Simulation summary

According to r2SCAN, an O atom (bonded to 2 In and 2 Zn; 3.66 Å from the defect) at interstitial H (charge +1; as a hydroxyl; nearest metals Zn at 2.3 Å, Zn at 2.4 Å, Zn at 2.8 Å, Zn at 2.8 Å and Zn at 2.8 Å) in amorphous In-Zn oxide (In:Zn = 1:5) (remark: such values missed their lab check; a learned potential made the glass) has a ¹⁷O quadrupole coupling constant (C_Q) of -1.90 MHz and a η (EFG) of 0.56.